First-principles data

Crystal	Space group	Functional	Remark	E_mix (ref. Zr3O2 and Zr3N2, both R-3c) [meV atom⁻¹]
Zr6ON3	R3	MS1	doubtful: it includes the strain energy of another functional's geometry	-14.63